Calculated properties

formula  case  theory  C-N bond length [Å]
gaseous Hdmap⁺  doublet, cation of: 1-dimethylamino-2-propanol  ωB97X-D3(BJ)  1.443